First-principles data

RbCu2Cl3 [Cmc21]
functional: HSE06 hybrid DFT
theoretical band gap: 2.8 eV

Sr3Ge2O7 [No. 139]
functional: DFT (PBE)
theoretical band gap: 1.3 eV

NaH2F3 [No. 63]
functional: DFT (PBE)
shear modulus: 6.8 GPa
Young's modulus: 18 GPa

LaPO4 [No. 121]
functional: r2SCAN meta-GGA
density: 4.74 g/cm³
energy above competing phases: 55 meV/atom
cohesive energy: 6.36 eV/atom
expt.: LaPO4 (monazite, P21/c): density = 5.08 g/cm³ (calculated from cell)

Li3Ni4CoO8 [No. 12]
functional: r2SCAN meta-GGA
density: 5.44 g/cm³
energy above competing phases: 9 meV/atom
cohesive energy: 4.68 eV/atom
states at Fermi level: 0.11 per eV per atom

Co3InSnS2 [No. 166]
functional: r2SCAN meta-GGA
volume: 15 Å³/atom

RbTlF4 [No. 14]
functional: r2SCAN meta-GGA
theoretical band gap: 3.3 eV

Li2AuBi [No. 216]
functional: DFT (PBE)
net moment: 0.0 μB/atom